barium nickelate (BaNiO₃) (space group Pnma) (ISPIN = 1) was studied in PBE, where its crystallographic density D_x equals 5.88 g/cm^3 and its crystal binding energy relative to isolated atoms equals 4.90 eV/atom.